As measured, Cu3SbS4 (I-42m) has a band gap of 0.74 eV (famatinite, 298 K) and a density of 4.58 g/cm³ (famatinite). With HSE06, we obtain for famatinite Cu3SbS4 a calculated least direct gap of 0.82 eV, a calculated band gap with spin-orbit coupling of 0.81 eV, a density of 4.64 g/cm³ and an energy above competing phases of -35 meV/atom.
Calculations on eta-manganese(II) nitride with r²SCAN yield a density of 6.05 g/cm³, an energy above competing phases of -57 meV/atom, a cohesive energy of 4.44 eV/atom and a states at Fermi level of 0.28 per eV per atom.
Calculations on the HoErOs2B4 (101) surface (space group P21/m) with r2SCAN+rVV10 yield a surface energy of 2.38 J/m².
With the study of doping limits (r2SCAN, against HSE06's band edges), we obtain for SrCuScS3 (space group Cmcm) a p-type doping limit above the valence-band top of -0.38 eV and a n-type doping limit below the conduction-band bottom of 0.43 eV.
Calculations on Ru8PdPt (space group R3m) with r²SCAN yield a volume of 13.8 Å³ per atom.
Calculations on CaSn2O3 (space group Pnma) with r2SCAN+rVV10 yield a formation energy of -2.04 eV per atom.
With r²SCAN, we obtain for Fe4CoAs4 (space group I4/m) a largest atomic moment of 2.55 μB, a magnetisation of 1.01 T, a size of the spin polarisation at Fermi level of 28 % and a lead of parallel spins over the best other order of 11 meV per magnetic atom.
Calculations on the LiPt2Al (111) surface (space group P4/mmm) with r²SCAN yield a work function of 4.57 eV.
With r²SCAN, we obtain for Zn2Ti3O8 (space group Cmc21) a net magnetic moment of 0.00 μB per atom.
Calculations on Cs2Al4SiP6 (space group P-4m2) with HSE06 yield a calculated least direct gap of 0.79 eV.
Calculations on the Cu2SeS (0001) surface (space group P-3m1) with r²SCAN yield a surface energy of 0.04 J/m².
Calculations on RbNaNi2Rh2AlSi3 (space group Pmm2) with r2SCAN+rVV10 yield a net magnetic moment of 0.00 μB per atom.